DFT results

According to HISS, oxygen vacancy with incorporated nitrogen near the interface between amorphous HfO2 and the amorphous InGa3Zn2O8 beneath it (a-InGa3Zn2O8 side of interface 1, d = 1.4 Å) (remark: one site in one model; the glass itself may hold the carrier; the passivant doesn't stay bonded at the defect; the defect moves or rebonds away from this site; a nearby site is lower; a lower state of another sort isn't counted; includes a wider rearrangement of the stack; an unsure charge correction; its depth differs with its charge; the same calculation in HSE06 missed its lab check) has a Fermi level above the amorphous InGa3Zn2O8 VBM at which charge states +4 and +3 have equal formation energy of 2.99 eV.
According to TASK, N on O's site near the interface of amorphous Al2O3 on amorphous InGa3Zn2O8 (0.2 Å into the amorphous InGa3Zn2O8 from interface 1) (remark: one site in one model; the glass itself may hold the carrier; a nearby site is lower; a lower state of another sort isn't counted; includes a wider rearrangement of the stack; an unsure charge correction; the same calculation in HSE06 missed its lab check) has a Fermi level above the amorphous InGa3Zn2O8 VBM at which charge states +4 and +3 have equal formation energy of 0.43 eV.